defect chalcopyrite CdGa2Se4
functional: DFT (LDA)
calculated band gap: 1.27 eV
experimental value: band gap 2.43 eV (single crystal, photoelectric measurements)